First-principles data

Calculations on rhombohedral LiAg2PCl6 [R3] with rev-vdW-DF2 yield a theoretical band gap of 2.8 eV. Calculations on monoclinic ordered Ge0.75Si0.25 [P21/m] with DFT (LDA) yield a lowest optical phonon frequency at Γ (imaginary shown as negative) of 56.61 cm^-1. Calculations on monoclinic AgAuCaO2 [C2/c] with DFT-r2SCAN yield a ρ of 7.310 g/cc, a mean NN distance of 2.097 Å, a lattice constant a of 8.621 Å, a unit-cell parameter b of 8.377 Å, a lattice parameter c of 6.323 Å and a β (conventional cell) of 131.4 °. With r2SCAN+D3(BJ), we obtain for C26H10F2N4S2 [P-1] (at 2 GPa) (remark: doubtful: the cell isn't fully relaxed) a direction-averaged hole mass mh (harmonic mean) of 1.415 m_0.